Task: estimate the CCSD(T)//ωB97M-V result for the gas-phase reaction TaI5 + NH3 → TaI4(NH2) + HI (remark: not checked against measurements; the barrier from the reactants' complex may be much higher).
Answer: enthalpy of activation at 298 K (one step, relative to separated reactants) 29.9 kJ/mol

Q: What does r2SCAN give for an O atom (bonded to 1 In and 2 Zn; 2.67 Å from the defect) at an O vacancy (charge +2; the missing O was bonded to 1 In, 1 Ga and 1 Zn; nearest metals Ga at 2.1 Å, Zn at 2.1 Å, In at 2.5 Å, Ga at 3.0 Å and Zn at 3.4 Å) in non-crystalline InGaZnO$_4$ (remark: not checked against measurements; a learned potential made the glass; without the cell's charged background, about 0.2 eV higher per unit of positive charge; with the core hole its sign may differ)?
A: The initial-state O 1s core-level binding energy shift relative to the O average in the defect-free film is -0.33 eV and the initial-state chemical shift of the O 1s XPS binding energy from the same atom's defect-free value is 0.33 eV.

Q: What does r²SCAN + spin-orbit coupling give for L12 Cu3Au [Pm-3m] (remark: not checked against measurements)?
A: The ρ₀λ product (constant mean free path approximation) is 9.74 ×10⁻¹⁶ Ω m².

Task: estimate the one-shot HSE06 on r²SCAN+rVV10 orbitals and geometries result for a free-standing (211) slab of antipolar orthorhombic (Pbca) HfO$_2$ with 4 cation layers (10.0 x 5.2 x 5.0 Å reference cell for hkl, uncovered surfaces) (remark: not checked against measurements; the k-mesh can miss a band edge).
Answer: energy from the valence band maximum to the vacuum level (average of both surfaces) 7.81 eV, depth of the conduction band minimum below the vacuum level, averaged over both faces 2.25 eV and calculated band-gap energy (counting any surface states) 5.6 eV